First-principles data

ZrAuZn4 in P6/mmm, (10-12) surface, ending in 2 Zn over ZrAu | r²SCAN | work function φ 4.40 eV
pyrochlore lanthanum zirconate, vacant La site | HSE06 | (3+/2+) triple donor level above the valence band 0.50 eV | (3+/2+) triple donor level below the conduction band 5.10 eV